DFT results

- Mo(NtBu)2(NMe2)2 adsorbed on amorphous Si3N4 with 4.3 NH2 and 4.3 NH per nm², intact molecule, surface coverage 0.43 nm^-2: HSE06-D3//r2SCAN+rVV10 (remark: not checked against measurements; partly dissociated, with a bond stretched by over 18%; one small patch, and a learned potential made the glass; the surface is metastable, as it has a lower form; a bond of the surface opens) adsorption energy (negative if bound) -1.41 eV
- GaEt3 adsorbed on Si(100)-(2×1), with one OH and one H on each dimer, and every OH on the same side of the row, intact molecule, surface coverage 0.85 nm^-2: rev-vdW-DF2//r2SCAN+rVV10 (remark: not checked against measurements) adsorption energy (negative if bound) -0.89 eV
- AlBr(ads) on W(110): RPBE//rev-vdW-DF2 (remark: the same calculation in rev-vdW-DF2 missed its lab check) adsorption energy (negative if bound) -2.53 eV, formation energy (against Al(s), HBr(g) and H2(g)) -2.22 eV
- CH2(ads) on clean Ru(0001), intact molecule, surface coverage 0.99 nm^-2: rev-vdW-DF2 (remark: the same calculation in r2SCAN+rVV10 missed its lab check) adsorption energy (negative if bound) -4.72 eV
- MoBr3(ads) on Mo(111): rev-vdW-DF2 (remark: this method missed its lab check; some starts fell apart, so it may be short-lived) adsorption energy (negative if bound) -7.55 eV, formation energy (against Mo(s), HBr(g) and H2(g)) -6.67 eV
- BuSH adsorbed on bare anatase TiO2(101), intact molecule, surface coverage 0.86 nm^-2: rev-vdW-DF2//r2SCAN+rVV10 (remark: not checked against measurements) adsorption energy (negative if bound) -1.01 eV
- SiCl2(ads) on Ir(111): optB88-vdW//rev-vdW-DF2 (remark: the same calculation in rev-vdW-DF2 missed its lab check) adsorption energy (negative if bound) -3.44 eV, formation energy (against HCl(g), SiH4(g) and H2(g)) -3.69 eV
- TiCl4 adsorbed on Ge(100)-(2×1), with one SH and one H on each dimer, and every SH on the same side of the row, coverage 0.78 per nm², intact: HSE06-D3//r2SCAN+rVV10 (remark: not checked against measurements) adsorption energy (negative if bound) -0.71 eV
- SiF4 on a-Al2O3 with 7.2 F per nm², intact molecule, surface coverage 0.90 nm^-2: r2SCAN+rVV10 (remark: not checked against measurements; one small patch, and a learned potential made the glass; the surface is metastable, as it has a lower form; at best metastable, as a reacted form is lower in r2SCAN+rVV10; a bond of the surface opens) adsorption energy (negative if bound) -1.12 eV
- acetic acid adsorbed on hydroxylated bixbyite In2O3(111), with 3.4 bridging OH per nm², intact molecule, surface coverage 0.56 nm^-2: rev-vdW-DF2//r2SCAN+rVV10 (remark: not checked against measurements; at best metastable, as a reacted form is lower in r2SCAN+rVV10) adsorption energy (negative if bound) -0.70 eV
- SiH3(NMe2) adsorbed on fluorinated β-Ga2O3(010), with 2.9 terminal F and 8.7 bridging F per nm², intact molecule, surface coverage 0.73 nm^-2: r2SCAN+rVV10 (remark: not checked against measurements; the surface is metastable, as it has a lower form) adsorption energy (negative if bound) -1.80 eV
- acetic acid adsorbed on a free monolayer of WS2, intact molecule, surface coverage 0.72 nm^-2: r2SCAN+rVV10 (remark: not checked against measurements) adsorption energy (negative if bound) -0.31 eV
- SiMe3(OEt) adsorbed on amorphous SiO2 with 4.1 F per nm², coverage 0.69 per nm², intact: r2SCAN+rVV10 (remark: not checked against measurements; one small patch, and a learned potential made the glass; the surface is metastable, as it has a lower form) adsorption energy (negative if bound) -0.65 eV
- CH3F adsorbed on Si-terminated tetragonal MoSi2(112): r2SCAN+rVV10//rev-vdW-DF2 (remark: the same calculation in rev-vdW-DF2 missed its lab check) adsorption energy (negative if bound) -0.25 eV, formation energy (against CH4(g), HF(g) and H2(g)) 0.95 eV
- AlClI2* on Al/Co-terminated CoAl(110): rev-vdW-DF2 (remark: this method missed its lab check; an adsorbate has partly split; some starts fell apart, so it may be short-lived) adsorption energy (negative if bound) -3.53 eV, formation energy (against Al(s), HCl(g), HI(g) and H2(g)) -6.33 eV
- BuSH adsorbed on amorphous HfO2 with 6.7 OH per nm², intact molecule, surface coverage 0.84 nm^-2: r2SCAN+rVV10 (remark: not checked against measurements; one small patch, and a learned potential made the glass) adsorption energy (negative if bound) -1.09 eV
- H2O on AlN(10-10) with OH on all top Al sites and H on all top N sites, one per site, intact molecule, surface coverage 1.08 nm^-2: rev-vdW-DF2//r2SCAN+rVV10 (remark: not checked against measurements; the surface is metastable, as it has a lower form) adsorption energy (negative if bound) -0.54 eV
- pyrrole adsorbed on TiN(111), with a full layer of O in the places of the next N, and H on one O in three, intact molecule, surface coverage 1.08 nm^-2: r2SCAN+rVV10 (remark: not checked against measurements; an idealized termination) adsorption energy (negative if bound) -0.67 eV
- Al(CH3)2I(ads) on Cu(111): optB88-vdW//rev-vdW-DF2 (remark: the same calculation in rev-vdW-DF2 missed its lab check) adsorption energy (negative if bound) -1.67 eV, formation energy (against Al(s), CH4(g), HI(g) and H2(g)) -1.60 eV
- SiH4 adsorbed on the hydroxylated bixbyite Y2O3 (111) surface (3.1 bridging OH nm⁻²), intact molecule, surface coverage 0.52 nm^-2: r2SCAN+rVV10 (remark: not checked against measurements) adsorption energy (negative if bound) -0.89 eV
- HF adsorbed on hydroxylated wurtzite ZnO(0001), with 5.6 bridging OH per nm², coverage 0.92 per nm², intact: ωB97M-V//r2SCAN+rVV10 (remark: not checked against measurements; the slab has an unscreened polarization field; at best metastable, as a reacted form is lower in r2SCAN+rVV10) adsorption energy (negative if bound) -0.46 eV
- SiH3Cl adsorbed on bare NiSi(010), in the setting Pnma, whose b is the shortest axis, coverage 0.89 per nm², intact: r2SCAN+rVV10 (remark: not checked against measurements; partly dissociated, with a bond stretched by over 18%; the thin slab distorts; the surface is metastable, as it has a lower form; at best metastable, as a reacted form is lower in r2SCAN+rVV10) adsorption energy (negative if bound) -1.23 eV
- Zr(NEtMe)4 adsorbed on Si0.5Ge0.5(100)-(2×1), with one H on each dimer atom, intact molecule, surface coverage 0.41 nm^-2: RPBE-D3//r2SCAN+rVV10 (remark: not checked against measurements; one random arrangement of the alloy) adsorption energy (negative if bound) -0.69 eV
- Ir(acac)3 adsorbed on Si-terminated IrSi(011) (axes b < a < c), acac: acetylacetonate: optB88-vdW//rev-vdW-DF2 (remark: the same calculation in rev-vdW-DF2 missed its lab check) adsorption energy (negative if bound) -2.11 eV, formation energy (against Ir(s), CH4(g), H2O(g) and H2(g)) 14.57 eV